Simulation summary

Task: estimate the harmonic transition-state theory on optB88-vdW//rev-vdW-DF2 result for the reaction Ni(tmeda)(CH3)Cl* + H* → Ni(tmeda)Cl* + CH4* on Al/Ni-terminated NiAl(110) (tmeda: tetramethylethylenediamine) (remark: the same calculation in rev-vdW-DF2 missed its lab check on barriers; a bond is so stretched that an adsorbate may be little more than its pieces; a lower minimum lies just before the saddle).
Answer: common logarithm of the rate constant of the forward reaction in s⁻¹ per site, at 200 °C and unit coverages 13.0, common logarithm of the rate constant of the forward reaction in s⁻¹ per site, at 300 °C and unit coverages 13.1 and common logarithm of the rate constant of the forward reaction in s⁻¹ per site, at 400 °C and unit coverages 13.1

Q: What does LAK ΔSCF on r²SCAN geometries give for the nearest metal to an H on metal at interstitial H (charge -1) in amorphous In-Ga-Zn oxide (In:Ga:Zn = 2:2:1) (remark: not checked against measurements; a learned potential made the glass; without the cell's charged background, about 0.2 eV higher per unit of positive charge; some sites include a lasting rearrangement of the glass; most sites probably have a lower form)?
A: The Zn 2p binding energy minus its mean value in the defect-free film (minimum over 7 Zn sites) is -0.37 eV and the Zn 2p chemical shift with respect to the average Zn 2p binding energy in the defect-free film, highest of 7 sites where that atom is zinc is 0.68 eV.

Task: estimate the transition-state theory on optB88-vdW//r²SCAN+rVV10 (no better than guessing on published processes) result for the initial uptake of dicarbonyl(cyclopentadienyl)(ethyl)ruthenium after the inhibitor aniline (100 Pa; a layer with a one-molecule gap in each cell wherever it stays) on uncovered Ru(0001) compared with a SiOCH surrogate, methylated amorphous SiO2 carrying 2.8 Si-bound CH3 and 1.4 OH per nm² (precursor partial pressure 10 Pa) (remark: r2SCAN+rVV10 missed its lab check on sticking probabilities; first steps on ideal surfaces, not a film's selectivity; one patch of a glass that a learned potential made; the slab may have a lower form; this approach missed its lab check on selectivity; uptake on Ru(0001) may be too high; uptake on SiOCH is rough).
Answer: log10 of the Ru(0001)/SiOCH uptake rate ratio at 150 °C 11.5, log10 of the Ru(0001)/SiOCH uptake rate ratio at 250 °C 9.4 and log10 of the Ru(0001)/SiOCH uptake rate ratio at 350 °C 8.1

Q: What does LAK on r²SCAN geometries give for a Ga atom (bonded to 5 O; 3.40 Å from the defect) at interstitial H (charge -1; as H on metal; nearest metals Ga at 1.7 Å, Ga at 2.0 Å, Ga at 2.2 Å, Ga at 2.7 Å and Ga at 2.9 Å) in amorphous Ga-Zn oxide (Ga:Zn = 5:1) (remark: such values missed their lab check; a learned potential made the glass; usually not the lowest form at this charge)?
A: The C_Q (e²qQ/h) of ⁷¹Ga is 15.4 MHz.

Q: What does scalar-relativistic r²SCAN give for an isolated Li⁰–Sb⁰ atom pair (lowest-energy electronic state found)?
A: The energy of the second-lowest electron configuration found relative to the lowest at r = 2.2 Å is 0.42 eV.

Q: What does hybrid DFT (HSE06) give for the B_{C}-B_{C} complex in cubic diamond (carbon) (minimum-energy configuration at every charge state) (remark: the pair may not be bound)?
A: The (-1/-2) defect level above the top of the valence band is 2.75 eV, the linear pressure coefficient of ε(-1/-2) − E_VBM is 0 meV/GPa and the shift per unit pressure of the (-1/-2) trap depth measured from the conduction band edge, E_C − E_T is 6 meV/GPa.

Task: estimate the PBE0-D3(BJ)//ωB97X-D3(BJ) result for the gas-phase dissociative electron attachment e⁻ + Ge(OMe)3 → Ge(OMe)2⁻ + OCH3 (remark: not checked against measurements).
Answer: thermochemical onset at 0 K 1.13 eV

Q: What does hybrid DFT (HSE06) give for Na_{i} in rutile germanium dioxide [P42/mnm] (in the most stable geometry along its diffusion pathway) (remark: not checked against measurements)?
A: The charge-state +1 relaxation volume, Fermi level pinned to the valence band edge is 13.6 Å3 and the trace of the relaxation volume tensor for q = +1, E_F at the CBM is 22.0 Å3.